Computed values

When HCl adsorbed on fluorinated α-Al2O3(0001), with 15.3 bridging F per nm² (coverage 0.73 per nm², intact) is calculated with RPA@PBEsol//r²SCAN+rVV10 (remark: not checked against measurements), the ΔE_ads (negative means binding) is -0.09 eV. When CH3CHCH2 adsorbed on Ir(211) precovered with 3.7 O per nm² (1.09 nm² cell) is calculated with r²SCAN+rVV10//rev-vdW-DF2 (remark: the same calculation in rev-vdW-DF2 missed its lab check on clean surfaces), the binding energy to the surface (negative if bound) is -1.55 eV and the E_ads − E_ads(clean surface), positive if weaker is 0.73 eV. When RuO4/a-SiO2 with 4.1 surface Si-CH3 groups per nm² (undissociated, 0.69 molecules/nm²) is calculated with rev-vdW-DF2//r²SCAN+rVV10 (remark: not checked against measurements; one small patch, and a learned potential made the glass; at best metastable, as a reacted form is lower in r2SCAN+rVV10), the ΔE_ads (negative means binding) is -0.43 eV. We ran RPBE-D3//r²SCAN+rVV10 on GaMe3 adsorbed on Si(100)-(2×1), with one NH2 and one H on each dimer, and every NH2 on the same side of the row (undissociated, 0.85 molecules/nm²) (remark: not checked against measurements) and found that its ΔE_ads (negative means binding) is -0.84 eV. When H2 on CH2CHCHCH2/Ru(0001) at a precoverage of 2.0 CH2CHCHCH2/nm² (surface cell area 1.02 nm²) is calculated with optB88-vdW//rev-vdW-DF2 (remark: the same calculation in rev-vdW-DF2 missed its lab check on clean surfaces; an adsorbed state may be short-lived), the binding energy to the surface (negative if bound) is -0.37 eV. When MgCp2 adsorbed on chlorinated monoclinic HfO2(-111), with 2.3 terminal Cl and 6.9 bridging Cl per nm² (coverage 0.76 per nm², intact) is calculated with rev-vdW-DF2//r²SCAN+rVV10 (remark: not checked against measurements), the ΔE_ads (negative means binding) is -0.46 eV. When MeSH adsorbed on β-Si3N4(0001) with 6.0 NH2 and 6.0 NH per nm² (undissociated, 0.67 molecules/nm²) is calculated with ωB97M-V//r²SCAN+rVV10 (remark: not checked against measurements), the ΔE_ads (negative means binding) is -0.38 eV. When Ti(NMe2)4 adsorbed on bare amorphous InGaZnO4 (undissociated, 0.86 molecules/nm²) is calculated with ωB97M-V//r²SCAN+rVV10 (remark: not checked against measurements; one small patch, and a learned potential made the glass; at best metastable, as a reacted form is lower in r2SCAN+rVV10), the ΔE_ads (negative means binding) is -3.51 eV. We ran rev-vdW-DF2 on Ru(EtCp)2 adsorbed on Mo(110), with half a layer of O in threefold hollows (2×1) (undissociated, 0.89 molecules/nm²) (remark: not checked against measurements) and found that its ΔE_ads (negative means binding) is -0.90 eV. We ran vdW-DF2 on AsH3 adsorbed on TiN(111) with a full monolayer of O at the next N lattice sites and 1/3 ML H bonded to the O (undissociated, 1.08 molecules/nm²) (remark: not checked against measurements; an idealized termination) and found that its ΔE_ads (negative means binding) is -0.31 eV. When N2H4 on rutile TiO2(110) with a chlorinated surface of 2.6 terminal and 2.6 bridging Cl per nm² (undissociated, 0.87 molecules/nm²) is calculated with ωB97M-V//r²SCAN+rVV10 (remark: not checked against measurements; depends on the slab's thickness), the ΔE_ads (negative means binding) is -2.29 eV. When CF4 adsorbed on bare monoclinic ZrO2(-111) (coverage 0.75 per nm², intact) is calculated with RPBE-D3//r²SCAN+rVV10 (remark: not checked against measurements), the ΔE_ads (negative means binding) is -0.13 eV. We ran ωB97M-V//r²SCAN+rVV10 on SF4 on clean Ge(100)-p(2×2) with buckled dimers (undissociated, 0.78 molecules/nm²) (remark: the same calculation in r2SCAN+rVV10 missed its lab check; at best metastable, as a reacted form is lower in r2SCAN+rVV10) and found that its ΔE_ads (negative means binding) is -0.31 eV.